HSE06 ΔSCF on r²SCAN geometries gives the magnesium–oxygen complex (Mg_Zn–O_i) in InGaZnO4 (indium gallium zinc oxide) [P2/m] (Ga and Zn ordered in rows, charge -2, atom: Ga with 5 O at 1.87 to 1.99 Å, 1.9 Å from the defect) (remark: such values missed their lab check, which had only other elements) a Ga 2p XPS chemical shift relative to the defect-free host of -1.04 eV.
HSE06 ΔSCF on r²SCAN geometries predicts that a Ga atom (neighbours O at 1.84, 1.89, 1.95 and 1.97 Å; H at 1.64 Å; nearest metal Ga at 2.94 Å; 1.64 Å from the defect) at interstitial H (charge -1; as H on metal; nearest metals Ga at 1.6 Å, In at 1.8 Å, Ga at 3.3 Å, In at 3.3 Å and In at 3.5 Å) in indium gallium oxide (amorphous, 1 In per 1 Ga) (remark: not checked against measurements; a learned potential made the glass; usually not the lowest form at this charge; includes a lasting rearrangement of the glass; without the cell's charged background, about 0.2 eV higher per unit of positive charge) has a Ga 2p core-level shift (CLS) from the mean Ga binding energy in the pristine film of -0.18 eV.
HSE06 ΔSCF on r²SCAN geometries gives silicon substituting for gallium (Si_Ga) in β-gallium sesquioxide [C2/m] (charge +1, on the Ga site with 4 O at 1.84 to 1.87 Å, atom: Ga with 4 O at 1.83 to 1.89 Å, 3.0 Å from the defect) (remark: such values missed their lab check, which had only other elements) a Ga 2p core-level shift relative to the same site in the perfect crystal of 0.57 eV and a ΔE_B(Ga 2p) relative to the perfect-crystal Ga site average of 0.62 eV.
r²SCAN ΔSCF predicts that a Ga atom (with a share of the trapped electrons; neighbours O at 1.84, 1.88 and 1.92 Å; nearest metal In at 2.65 Å; 4.57 Å from the defect) at interstitial H (charge -1; as a hydroxyl; nearest metals Ga at 2.4 Å, Zn at 2.5 Å, Zn at 2.5 Å, Zn at 2.7 Å and Ga at 2.7 Å) in amorphous In-Ga-Zn oxide (In:Ga:Zn = 1:3:2) (remark: not checked against measurements; a learned potential made the glass; metals trap two of the electrons, and in HSE06 such forms are almost never as stable as charge +1; includes a lasting rearrangement of the glass; without the cell's charged background, about 0.2 eV higher per unit of positive charge) has a Ga 2p core-level shift (CLS) from the mean Ga binding energy in the pristine film of -0.35 eV.
HSE06 ΔSCF predicts that a Ga atom (bonded to 4 O at 1.85 to 2.00 Å; 1.8 Å from the defect's centre; 0.8 Å into the amorphous Al2O3 from the interface) at an O vacancy with added 2 H (charge +4; 0.7 Å into the amorphous InGa3Zn2O8 from the interface) in a stack of amorphous Al2O3 on an amorphous InGa3Zn2O8 substrate (remark: atoms' shifts narrowly missed their lab check; one small model of the interface; includes a wider rearrangement of the stack; the passivant doesn't stay bonded at the defect; includes this model's interface dipole) has a Ga 2p BE shift (reference: mean peak position inside the amorphous InGa3Zn2O8, defect absent) of 1.63 eV.
r²SCAN ΔSCF gives a Ga atom (neighbours O at 1.88, 1.89, 1.99 and 2.23 Å; H at 1.64 Å; nearest metal Zn at 2.93 Å; 1.64 Å from the defect) at an O vacancy holding one H (charge -1; as H on metal; the missing O was bonded to 1 In, 1 Ga and 1 Zn; nearest metals In at 2.2 Å, In at 2.6 Å, Ga at 3.3 Å, Zn at 3.6 Å and Ga at 3.8 Å) in amorphous In-Ga-Zn oxide (In:Ga:Zn = 2:1:1) (remark: not checked against measurements; a learned potential made the glass; it may ionize in a larger cell; metals trap two of the electrons, and in HSE06 such forms are almost never as stable as charge +1; includes a lasting rearrangement of the glass; without the cell's charged background, about 0.2 eV higher per unit of positive charge) a Ga 2p core-level shift (CLS) from the mean Ga binding energy in the pristine film of -0.45 eV.
r²SCAN ΔSCF predicts that fluorine substituting for nitrogen (F_N) in GaN (gallium mononitride) (charge 0, atom: Ga with 3 N at 1.99 to 2.06 Å, 2.8 Å from the defect) (remark: such values missed their lab check, which had only other elements) has a Ga 2p XPS chemical shift relative to the defect-free host of -0.62 eV, an initial-state term of ΔE_B(Ga 2p) (defective minus perfect crystal) of -0.23 eV and a final-state term of the Ga 2p CLS (referenced to the defect-free bulk) of -0.39 eV.
HSE06 ΔSCF on r²SCAN geometries predicts that a Ga atom (neighbours O at 1.86, 1.87 and 1.88 Å; H at 1.55 Å; nearest metal Ga at 2.81 Å; 1.55 Å from the defect) at an O vacancy holding one H (charge +1; as H on metal; the missing O was bonded to 3 Ga; nearest metals Ga at 2.0 Å, Ga at 2.4 Å, Ga at 2.5 Å, Ga at 3.1 Å and Zn at 3.5 Å) in gallium zinc oxide (amorphous, 5 Ga per 1 Zn) (remark: not checked against measurements; a learned potential made the glass; without the cell's charged background, about 0.2 eV higher per unit of positive charge) has a Ga 2p core-level shift (CLS) from the mean Ga binding energy in the pristine film of -0.17 eV.
LAK ΔSCF on r²SCAN geometries gives a Ga atom (neighbours O at 1.80, 1.89 and 1.89 Å; H at 1.60 Å; nearest metal Zn at 3.04 Å; 1.6 Å from the defect) at an O vacancy holding two H (charge +2; as one H on metal and a hydroxyl; the missing O was bonded to 1 Ga and 3 Zn; nearest metals Ga at 1.7 Å, Zn at 2.0 Å, Zn at 2.1 Å, Zn at 2.4 Å and Ga at 3.3 Å) in amorphous In-Ga-Zn-O (In:Ga:Zn = 1:3:6) (remark: not checked against measurements; a learned potential made the glass; includes a lasting rearrangement of the glass; without the cell's charged background, about 0.2 eV higher per unit of positive charge) a Ga 2p core-level shift (CLS) from the mean Ga binding energy in the pristine film of 0.65 eV.
r²SCAN ΔSCF gives a Ga atom (neighbours O at 1.81, 1.85 and 1.86 Å; H at 1.64 Å; nearest metal In at 3.07 Å; 1.63 Å from the defect) at an O vacancy holding one H (charge -1; as H on metal; the missing O was bonded to 3 In and 1 Ga; nearest metals Ga at 1.6 Å, In at 2.3 Å, In at 2.6 Å, In at 3.0 Å and In at 3.6 Å) in indium gallium oxide (amorphous, 3 In per 1 Ga) (remark: not checked against measurements; a learned potential made the glass; it may ionize in a larger cell; metals trap two of the electrons, and in HSE06 such forms are almost never as stable as charge +1; without the cell's charged background, about 0.2 eV higher per unit of positive charge) a Ga 2p core-level shift (CLS) from the mean Ga binding energy in the pristine film of 0.05 eV.
HSE06 ΔSCF on r²SCAN geometries predicts that a Ga atom (neighbours O at 1.81, 1.84, 1.93 and 2.15 Å; H at 1.72 Å; nearest metal Ga at 2.80 Å; 1.72 Å from the defect) at an O vacancy holding two H (charge +2; as one H on metal and a hydroxyl; the missing O was bonded to 4 Ga; nearest metals Ga at 1.8 Å, Ga at 2.0 Å, Ga at 2.2 Å, Ga at 2.2 Å and Ga at 3.3 Å) in indium gallium oxide (amorphous, 1 In per 2 Ga) (remark: not checked against measurements; a learned potential made the glass; without the cell's charged background, about 0.2 eV higher per unit of positive charge) has a Ga 2p core-level shift (CLS) from the mean Ga binding energy in the pristine film of 0.04 eV.
LAK ΔSCF on r²SCAN geometries predicts that a Ga atom (with a share of the trapped electrons; neighbours O at 1.90, 1.90 and 1.91 Å; nearest metal In at 2.68 Å; 1.75 Å from the defect) at an O vacancy holding one H (charge -1; as H on metal; the missing O was bonded to 1 In and 2 Ga; nearest metals In at 1.6 Å, Ga at 1.7 Å, Ga at 2.0 Å, Zn at 3.4 Å and In at 3.8 Å) in amorphous In-Ga-Zn-O (In:Ga:Zn = 1:2:1) (remark: not checked against measurements; a learned potential made the glass; metals trap two of the electrons, and in HSE06 such forms are almost never as stable as charge +1; without the cell's charged background, about 0.2 eV higher per unit of positive charge) has a Ga 2p core-level shift (CLS) from the mean Ga binding energy in the pristine film of -0.54 eV.